Si3GeSn2 in #119, under biaxial strain of +3% in the (001) plane, other dimensions fixed; GFN1-xTB (tight binding); E_strained − E_unstrained 20.40 meV atom⁻¹; mean in-plane stress σ∥ (positive = tensile) 3.854 GPa
Hf2Pd3Ag in P4mm; PBEsol+SOC; electronic density of states near the Fermi level (within about 0.2 eV) 0.377 states/eV per atom
ordered Cd0.25Hg0.75S in #215; AM05 (remark: doubtful: the gap is so narrow that the bands may be crossed or inverted); calculated band gap Eg 0.04 eV
SnBr2 in #12; GW (G0W0 from r2SCAN); calculated Eg^dir 3.161 eV [experiment: SnBr2 (Pnma): band gap = 3.4 eV]
Bi3AlSe6 in #160; rVV10; calculated band gap Eg 0.43 eV
Ba4ZnBi5 in #12; PBEsol (remark: doubtful: the cell and its end members may not have kept one structure); ΔE_mix vs. Immm Ba2Zn3 and Immm Ba2Bi3 -16.84 meV atom⁻¹
ε-Ag3Sn; r2SCAN (remark: without LO-TO splitting); top zone-centre optical mode 151 cm⁻¹
Ca4BiTe2Br in #139; PBEsol; elastic stiffness coefficient c13 13.21 GPa; elastic stiffness coefficient c33 67.76 GPa; elastic stiffness coefficient c44 16.09 GPa; ν (Hill average) 0.242; longitudinal sound speed in the polycrystalline material 3.721 km/s; polycrystalline shear wave velocity 2.169 km/s
ZnCdSSe in #8, at 0.5 gigapascals; Stillinger-Weber (force field); volume per atom 23.6 Å3/atom
ordered AlP0.4As0.6 in #44; PET-OMat-S+D3(BJ) (machine-learned potential) (remark: without LO-TO splitting); top zone-centre optical mode 442 cm⁻¹
antiperovskite Gd3AlC, (001)-plane biaxial strain: -1.2%; HSEsol; lowest Γ-point phonon frequency excluding acoustic modes (imaginary reported as negative) 59.45 cm⁻¹
Ag in #225, uniaxial [111] strain of -0.8%; HSE06; electronic density of states near the Fermi level (within about 0.2 eV) 0.233 states/eV per atom; Fermi velocity averaged over the Fermi surface 16.24 10⁵ m/s